{"compound": "P substituting for Al at the Σ7 (321)[-111] symmetric tilt grain boundary in CsCl-type RuAl", "system": "substituting for Al 1.3 Å from the boundary plane, one solute atom per 1.00 nm²", "method": "r²SCAN", "remark": "not checked against measurements", "impurity segregation energy with respect to a substitutional lattice site in bulk RuAl (negative if bound) [eV]": -0.02}